{"compound": "Y2Sc2AlN5", "space_group": "R3m", "system": "+2% uniaxial strain along [1-100], other dimensions held", "method": "hybrid DFT (HSE06)", "remark": "without LO-TO splitting", "highest optical phonon frequency at Γ [cm^-1]": 672}